Calculated properties

Crystal, Space group, Case, Method, Remark, Result, experiment
V2MoPd, P4/nmm, -, MACE-MPA-0 (machine-learned potential), -, bulk modulus 215 GPa, -
Sr2Li2CoO2S2, I4/mmm, -, DFT-PBEsol, -, volume 15.4 Å³ per atom, -
PtS2Cl2, C2/m, -, HSE06+D3(BJ), -, volume 20.0 Å³ per atom, -
Rb2I2BrCl, Cm, +2.25% shear strain between [001] and [010], DFT-r2SCAN, -, lowest optical phonon at the zone centre (negative if imaginary) 23.36 cm⁻¹; mean electronic relative permittivity 3.151; long-wavelength refractive index (mean over directions) 1.775, -
MgScTiCSn, Pmmm, +0.75% uniaxial strain along [010], MACE-MPA-0 (machine-learned potential), -, "energy relative to the unstrained cell 0.381 meV/atom; uniaxial stress, positive in tension 0.942 GPa", -
CdCu3O4, R3m, -, PET-OMat-S (machine-learned potential), -, shear modulus (Hill average) 15.97 GPa; Young's modulus (Hill average) 45.82 GPa; elastic constant C11 150.6 GPa; elastic constant C12 104.5 GPa; elastic constant C13 89.57 GPa; elastic constant C33 185.7 GPa, -
Co3AgC, Pm-3m, -, TASK, -, density of states within about 0.2 eV of the Fermi level 0.510 states/eV per atom; spin polarisation near the Fermi level -55.52 %; largest spin moment on one atom 1.626 μB, -
MnCo2AuN, P4/mmm, on the lattice of MnCo2CuN, DFT-r2SCAN, -, mean distance to the nearest neighbour 2.034 Å; mean distance from the Au site to its 12 nearest neighbours 2.674 Å, -
CaPt2Sn, P4/mmm, -, DFT (LDA), -, theoretical band gap 0.00 eV, -
Zr3N2S, P6_3/mmc, -, DFT-r2SCAN, -, resistivity from phonons at 300 K (in the basal plane) 50.62 μΩ cm; resistivity from phonons at 300 K (along c) 45.12 μΩ cm; electron-phonon coupling constant λ 0.436; electrons' mean free path at 300 K 5.370 nm, -
Ta3AlC2, P6_3/mmc, -, DFT-r2SCAN, -, lattice constant a 3.087 Å; lattice constant c 19.20 Å; density 12.45 g/cm³; mean distance to the nearest neighbour 2.301 Å; shortest distance from Ta to its first shell of neighbours 2.187 Å; longest distance from Ta to its first shell of neighbours 2.212 Å, "a = 3.09, c = 19.15 Å (MAX phase), density 12.2 g/cm³ (theoretical density from lattice parameters)"
FePdNi, I4mm, -, DFT-r2SCAN, -, bulk modulus 188 GPa, -
WCo2, Cmcm, -, DFT-HSE06, -, lowest optical phonon at the zone centre (negative if imaginary) 115.6 cm⁻¹, -
VWRhAg, Pmmm, -, MACE-MPA-0 (machine-learned potential), doubtful: it relaxed to a cell whose proportions differ from the given one's by over 8%, shear modulus (Hill average) 52.64 GPa; Young's modulus (Hill average) 145.4 GPa; Poisson's ratio (Hill average) 0.381; longitudinal speed of sound in a polycrystal 4.721 km/s; transverse speed of sound in a polycrystal 2.068 km/s; elastic Debye temperature 281.7 K, -
Ga4N3As, Pmm2, -, GFN1-xTB (tight binding), -, volume 15.2 Å³ per atom, -
MnP-type NiGe, -, "-3% biaxial strain in the (001) plane, other dimensions held", DFT-PBEsol, -, lowest optical phonon at the zone centre (negative if imaginary) 114.0 cm⁻¹, -